CsF₂ in I4/mmm, tetragonal, (001)-oriented surface, 10.7 Å thick | vdW-DF3-opt1 (remark: doubtful: it includes the strain energy of another functional's geometry) | E_surf 0.31 J/m²
HgCdMgS₃ in Imm2, orthorhombic, (010)-oriented surface, 10.3 Å thick | r2SCAN | E_surf 0.46 J/m²
Al₃CuNiCo in P4mm, tetragonal, (110)-oriented surface, 6.1 Å thick | SOGGA (remark: doubtful: it includes the strain energy of another functional's geometry) | E_surf 1.97 J/m²
HfMgAs₂ in R-3m, rhombohedral, (10-10)-oriented surface, 5.5 Å thick | PET-OMat-S (machine-learned potential) | E_surf 0.92 J/m²
Ba₄PoI₄ in C2/m, monoclinic, (001)-oriented surface, 10.4 Å thick | PBEsol | E_surf 0.14 J/m²
B₂CS in I-42d, tetragonal, (110)-oriented surface, 7.3 Å thick | r2SCAN | E_surf 1.76 J/m²
CoRh₂Se₆ in C2/m, monoclinic, (110)-oriented surface, 14.3 Å thick | HSE06 (remark: doubtful: it includes the strain energy of another functional's geometry) | E_surf 1.20 J/m²
PdPtMo in Imm2, orthorhombic, (010)-oriented surface, 9.8 Å thick | r2SCAN+SOC (remark: doubtful: it includes the strain energy of another functional's geometry) | E_surf 2.76 J/m²
NaNiO2 in Pmmn, (100) surface, 8.4 Å film | HSE06 (remark: doubtful: it includes the strain energy of another functional's geometry) | E_surf 0.82 J/m²
Pd₃VTi₄ in P4/mmm, tetragonal, (110)-oriented surface, 8.1 Å thick | HSE06 (remark: doubtful: it includes the strain energy of another functional's geometry) | E_surf 1.96 J/m²
Co₂FeB in Pnma, orthorhombic, (010)-oriented surface, 6.5 Å thick | HSE06 (remark: doubtful: it includes the strain energy of another functional's geometry) | E_surf 2.33 J/m²
Cu4ZrS4 in I-42m, (001) surface, 10.7 Å film | PBEsol | E_surf 0.24 J/m²